At the HSE level, a missing oxygen atom with 2 added fluorine atoms near the interface of o-Hf<sub>0.5</sub>Zr<sub>0.5</sub>O<sub>2</sub>(100) on a-Al<sub>2</sub>O<sub>3</sub> (0.7 Å into the a-Al<sub>2</sub>O<sub>3</sub> from interface 1) (remark: one site in one model; a metastable level; involves a charge at which the stack's own anions bond to each other; this method missed its lab check) shows an ε(+2/+1) − E<sub>VBM</sub> (orthorhombic Hf<sub>0.5</sub>Zr<sub>0.5</sub>O<sub>2</sub>) of 1.74 eV.
According to r²SCAN, a S<sub>N</sub>-N<sub>i</sub> pair in gallium nitride (energetically preferred configuration in each charge state) (remark: the pair may not be bound; not checked against measurements) has a lowest principal value of the force dipole tensor at defect charge q = +1, Fermi level at the top of the valence band (positive when it dilates the crystal) of 20.5 eV, an intermediate principal value of the force dipole tensor (elastic dipole, positive for dilation of the crystal) in the +1 charge state, E<sub>F</sub> at the valence band top of 23.5 eV and a largest elastic dipole eigenvalue at charge +1, Fermi energy at the valence-band maximum (positive if the lattice expands) of 33.8 eV.
According to RPBE, diffusion of the pair of substitutional W and a vacancy on Ta sites along the (11-21) twin boundary in WC-type TaN (remark: not checked against measurements) has a barrier height for diffusive migration along [1-100] of 2.45 eV and a barrier height for diffusive migration along [11-2-6] of 2.08 eV.
According to LAK on r²SCAN geometries, an In atom (bonded to 5 O; 2.67 Å from the defect) at interstitial H (charge +1; as a hydroxyl; nearest metals Ga at 2.5 Å, In at 2.7 Å, In at 2.8 Å, Ga at 3.1 Å and In at 3.1 Å) in amorphous indium gallium oxide with an atomic In:Ga ratio of 2:1 (remark: such values missed their lab check, which had only other elements; a learned potential made the glass; includes a lasting rearrangement of the glass) has a quadrupole coupling constant C_Q of ¹¹⁵In of 253 MHz.
At the PBEsol on HSE06 geometries level, N on Ge's site next to a vacancy of Ge in diamond-cubic Ge (Fd-3m) (at the measured lattice, charge 0, spin 1/2, about Cs symmetry, nucleus: Ge with 4 Ge at 2.44 to 2.47 Å, 4.17 Å from the atom with the most spin, mean of 2 alike) (remark: probably depends on the cell's size; sensitive to the k-mesh; rough, as it's sensitive to the k-mesh; the isotropic part lacks core polarization) shows a ⁷³Ge isotropic HF parameter a of -7.28 MHz and a ⁷³Ge anisotropic hf coupling A<sub>aniso</sub> (A∥ = A<sub>iso</sub> + 2A_aniso) of -1.89 MHz.
According to r²SCAN+rVV10, an S atom (bonded to H and C, and to 2 Ta of the surface) of intact adsorbed EtSH on clean Ta(110) surface (surface coverage 0.81 nm⁻²) (remark: at best metastable, as a reacted form is lower) has a bond distance R(S–H) of 1.36 Å, a bond distance R(S–C) of 1.85 Å, an adsorbate–substrate bond distance d(S–Ta) of 2.50 Å and a z coordinate relative to the highest non-hydrogen atom of the slab without adsorbate of 2.1 Å.
According to GGA-PBEsol, the band of the Si-O stretch of O bonded to Ga and Si (one mode per cell) at the reacting site before the step O-SiH2(NEt2)* + H2O → O-SiH2(OH)* + HNEt2 (earlier: SiH2(NEt2)2 binds at O-H and loses NEt2 as HNEt2) on amorphous InGaZnO<sub>4</sub> with 6.9 OH/nm² (supercell cross-section 1.2 nm²) (remark: not checked against measurements; one small patch, and a learned potential made the glass) has an IR band intensity per simulation cell (electric field along the surface normal) of 14 km/mol.
At the r²SCAN level, (111) cleavage through a layer of substitutional La on Rh sites in rhodium (Fm-3m, cubic) (4.0 La atoms/nm² (1 per 4 primitive surface cells), charge-neutral supercell, cleaved between atomic layers 2.19 Å apart, La on the relaxed cleavage surface) (remark: r2SCAN probably overstates the clean faces' magnetism) shows a workfunction (of the face with La) of 2.49 eV.